Simulation summary

monoclinic lanthanum scandium aluminum sulfide La2ScAlS6 (P21/c, no. 14); r²SCAN; isochoric specific heat at 298 K: 0.420 J/(g K)
trigonal magnesium cadmium oxide MgCd2O3 (P-3m1, no. 164); r²SCAN; isochoric specific heat at 298 K: 0.428 J/(g K)
orthorhombic gallium(III) selenide; r2SCAN+rVV10; isochoric specific heat at 298 K: 0.312 J/(g K)
CsC4O3N2H4I (P-1); r²SCAN; isochoric specific heat at 298 K: 0.467 J/(g K)
tetragonal Sm2O2Te (I4/mmm, no. 139); r²SCAN; isochoric specific heat at 298 K: 0.235 J/(g K)
monoclinic barium niobium oxide Ba2Nb2O7 (C2/m, no. 12); r²SCAN; isochoric specific heat at 298 K: 0.381 J/(g K)
orthorhombic barium thulium selenide BaTm2Se4 (Pnma, no. 62); r2SCAN+rVV10; isochoric specific heat at 298 K: 0.214 J/(g K)
tetragonal rubidium sodium oxide RbNaO (P4/nmm, no. 129); r²SCAN; isochoric specific heat at 298 K: 0.556 J/(g K)
rhombohedral Ba8Te4Se3S (R-3m, no. 166); r2SCAN+rVV10; isochoric specific heat at 298 K: 0.209 J/(g K)
monoclinic ordered KTe0.5S1.5 (P21/c, no. 14); r2SCAN+rVV10; isochoric specific heat at 298 K: 0.465 J/(g K)
monoclinic zinc indium vanadium fluoride ZnInVF6 (C2, no. 5); r2SCAN+U; isochoric specific heat at 298 K: 0.565 J/(g K)
rhombohedral scandium(III) sulfide (R-3, no. 148); r²SCAN; isochoric specific heat at 298 K: 0.602 J/(g K)
tetragonal SnZn2GeP4 (I-4, no. 82); r²SCAN; isochoric specific heat at 298 K: 0.396 J/(g K)
tetragonal sodium bismuth copper fluoride NaBiCu2F8 (I422, no. 97); r²SCAN; isochoric specific heat at 298 K: 0.511 J/(g K)
trigonal GaRbSbH (P3m1, no. 156); r2SCAN+rVV10; isochoric specific heat at 298 K: 0.284 J/(g K)
triclinic calcium vanadium fluoride CaVF6 (P-1, no. 2); r2SCAN+U; isochoric specific heat at 298 K: 0.809 J/(g K)